AsCo2PSr (I4mm, #107) was studied in r2SCAN meta-GGA, where its L* equals 71, its a* equals -2, its color parameter b* equals 11 and its chroma C* equals 11.
Within r2SCAN meta-GGA, Hf3N2 (R3m) is found to have a L* of 74, an a* of 2, a color parameter b* of 16 and a chroma C* of 16.
Within r2SCAN meta-GGA, NiTbZn (P-62m, #189) is found to have a L* of 79, an a* of 2, a color parameter b* of -2 and a chroma C* of 3.
SrCu2Sb2O4Se2 (I4/mmm) was studied in r2SCAN+rVV10, where its L* equals 43, its a* equals -10, its color parameter b* equals -13 and its chroma C* equals 16.
V5Mo3 (Cmmm) was studied in r2SCAN meta-GGA, where its L* equals 81, its a* equals -1, its color parameter b* equals 5 and its chroma C* equals 5.
Within r2SCAN meta-GGA, ScPt2Ga2 (P21/m) is found to have a L* of 74, an a* of -2, a color parameter b* of -2 and a chroma C* of 2.
Within r2SCAN meta-GGA, AuLaMgZn (F-43m, #216) is found to have a L* of 83, an a* of 4, a color parameter b* of 18 and a chroma C* of 18.
Within r2SCAN meta-GGA, GaMn2Ni9 (P4/mmm, #123) is found to have a L* of 83, an a* of -1, a color parameter b* of 2 and a chroma C* of 3.
BaGaSc (P4/nmm, #129) was studied in r2SCAN meta-GGA, where its L* equals 75, its a* equals 0.00, its color parameter b* equals 2 and its chroma C* equals 2.
Within r2SCAN meta-GGA, Co2CrTi3 (P4/mmm, #123) is found to have a L* of 77, an a* of -1, a color parameter b* of -4 and a chroma C* of 4.
GaNi4Zn (C2/m, #12) was studied in r2SCAN meta-GGA, where its L* equals 78, its a* equals 3, its color parameter b* equals 7 and its chroma C* equals 8.
Within r2SCAN meta-GGA, IrMnRuSi (F-43m, #216) is found to have a L* of 75, an a* of 3, a color parameter b* of 2 and a chroma C* of 4.
Within r2SCAN meta-GGA, HfOsP (P-62m) is found to have a L* of 75, an a* of -1, a color parameter b* of -2 and a chroma C* of 2.
Within r2SCAN meta-GGA, BIr2Rh4Sc2 (I4/mmm, #139) is found to have a L* of 75, an a* of -1, a color parameter b* of -7 and a chroma C* of 7.
Y4ZrAl5 (P4/mmm) was studied in r2SCAN meta-GGA, where its L* equals 82, its a* equals 0.00, its color parameter b* equals 3 and its chroma C* equals 3.
Within r2SCAN meta-GGA, TiFeNiGa (F-43m) is found to have a L* of 76, an a* of 0.00, a color parameter b* of 0.00 and a chroma C* of 0.00.
Within r2SCAN+U, A-site-ordered perovskite Cu3Mn4O12Th is found to have a L* of 48, an a* of 1, a color parameter b* of -9 and a chroma C* of 9.
Within r2SCAN meta-GGA, Al2HfO9Sr3 (P-3m1, #164) is found to have a L* of 19, an a* of 1, a color parameter b* of -13 and a chroma C* of 13.
AlGa4Pd3Sr2 (P-4m2, #115) was studied in r2SCAN meta-GGA, where its L* equals 82, its a* equals 3, its color parameter b* equals 4 and its chroma C* equals 5.
Ca2PtSn2 (C2/m, #12) was studied in r2SCAN meta-GGA, where its L* equals 71, its a* equals 5, its color parameter b* equals -6 and its chroma C* equals 8.
LaSbY (P4/nmm, #129) was studied in r2SCAN+rVV10, where its L* equals 67, its a* equals 3, its color parameter b* equals 2 and its chroma C* equals 3.
Ge5Ir3Sm2 (Ibam, #72) was studied in r2SCAN meta-GGA, where its L* equals 71, its a* equals 1, its color parameter b* equals 0.00 and its chroma C* equals 1.
Within r2SCAN meta-GGA, Al6Ga2Pt (Immm, #71) is found to have a L* of 81, an a* of -1, a color parameter b* of -10 and a chroma C* of 10.
Within r2SCAN meta-GGA, Ca2Cu2Rh (Immm, #71) is found to have a L* of 79, an a* of -1, a color parameter b* of 3 and a chroma C* of 3.